First-principles data

PBEsol+DMFT predicts that FeCoRuGe (space group R3m) has a long-time d-shell moment in the paramagnet (maximum over sites) of 2.652 μB and a largest instantaneous d-shell magnetic moment of 2.834 μB. r2SCAN+rVV10 predicts that MnSe4Si (space group C2/m) (biaxially strained by -1% in the (100) plane) has a calculated band gap of 0.0 eV. DD-PBE0 gives C12H10Cl2HgN2O4 (space group P-1) (at 1 GPa) a calculated band gap of 4.6 eV. HSE06+D3 gives gamma-glycine (C2H5NO2) (remark: doubtful) an electron effective mass m* of 2.15 m₀.